Simulation summary

Crystal	Space group	Theory	Result	experimental value
TaTe4I	#2	rev-vdW-DF2	magnetic moment 0.00 Bohr magnetons per atom	-
MoTiN2(10-11) surface	#194	DFT-r2SCAN	work function φ 2.90 eV	-
Al2GeTe	#122	r2SCAN, at 300 K with vibrations	r2SCAN volume at 300 K including vibrational effects 26.96 A^3/atom	-
kesterite ZnCu2GeS4	#82	HSE06 with independent particles	ion-clamped IPA dielectric constant computed on HSE06 bands 6.44; absorption coefficient α at λ = 248 nm from the HSE06 band structure 49.41 per μm	ZnCu2GeS4 (phase not stated): electronic permittivity 6.3 (Sellmeier extrapolation to infinite wavelength, spectroscopic ellipsometry)